Simulation summary

OH-terminated α-cristobalite SiO₂(101) with 4.9 single Si-OH groups per nm², band of the bend of OH bonded to Hf and Si (mixed with the Si-O stretch of OH bonded to Si; bend of OH bonded to Si; the higher in wavenumber of 2 such; 2 modes per cell) at the reacting site before the step Hf-O-H* + SiCl4 → Hf-O-SiCl3* + HCl (earlier: HfCl4 binds at O-H and loses Cl as HCl, then H2O replaces the grafted group's Cl with OH, releasing HCl (three times)), cell covering 1.6 square nanometres | PBEsol (remark: not checked against measurements; rough, from few k-points) | infrared band strength per cell, summed over the two in-plane axes 430 km/mol